Simulation summary

An O atom (bonded to 1 Ga and 2 Zn; to 1 Ga and 3 Zn without the defect; 3.25 Å from the defect) at two interstitial H from a split H2 (charge 0; as one H on metal and a hydroxyl; the metals nearest to either H are Zn at 1.7 Å, Zn at 1.8 Å, Ga at 2.3 Å, Zn at 2.5 Å and In at 2.7 Å) in amorphous oxide with a metal composition of In:Ga:Zn = 1:3:6 was studied in DFT-r2SCAN (remark: not checked against measurements; a learned potential made the glass; with the core hole its sign may differ), where its O 1s binding energy shift without final-state effects, relative to the O average in the defect-free film equals 0.32 eV and its O 1s BE shift (initial state only, same atom, defective minus pristine) equals -0.14 eV.